PBE run on GeSi5N8 (Pm), +1.5% biaxial strain in the (001) plane finished: effective mass of electrons = 0.46 mₑ
PBE+U run on F7Na2NiSb (Imma) finished: unit-cell parameter a = 7.675 Å, b-axis lattice constant = 10.78 Å, unit-cell parameter c = 7.723 Å
PBE run on CO8SiSn2 (C2), (100) in-plane biaxial strain of +1% finished: atomic volume = 14.5 Å³ per atom
PBEsol run on ordered Sn0.25Si0.25Ge0.5 (P31m), (0001) in-plane biaxial strain of +1.5% finished: strain along the (0001) plane normal = -0.524 %